{"compound": "Zr2GeTe", "space_group": "P6_3/mmc", "method": "r²SCAN", "mean surface energy of the equilibrium shape [J/m²]": 1.204, "share of the equilibrium shape on its main form of face [%]": 38, "flatness of the equilibrium shape": 1, "elongation of the equilibrium shape": 1.06, "sphericity of the equilibrium shape": 0.94, "formation energy of a 5 nm particle [eV per atom]": -0.796}
{"compound": "ZnGaPS", "space_group": "Pmn2_1", "method": "HSE06", "calculated least direct gap [eV]": 2.85, "calculated band gap with spin-orbit coupling [eV]": 2.84}